Simulation summary

formula & case & functional & remark & Fermi contact coupling A_iso of ¹⁷O [MHz] & ¹⁷O hyperfine tensor eigenvalue closest to zero [MHz] & intermediate-magnitude principal value of the ¹⁷O hyperfine tensor [MHz] & largest-magnitude principal value of the ¹⁷O hyperfine tensor [MHz] \\
\hline
InGaZnO4 in a low-density amorphous state at 5.24 g/cm³ & O atom (neighbours Ga at 1.81 Å (which has 4 O), Ga at 1.89 Å (4 O), In at 2.19 Å (6 O); 2.63 Å from the defect) at an O vacancy (charge +1; the missing O was bonded to 2 Ga and 1 Zn; nearest metals Ga at 1.8 Å, Ga at 1.8 Å, Zn at 2.2 Å, Ga at 3.2 Å and In at 3.4 Å) & LAK on r2SCAN geometries & not checked against measurements; a learned potential made the glass; this form is never the stable one in HSE06 & -51.8 & -41.4 & -42.0 & -72.1 \\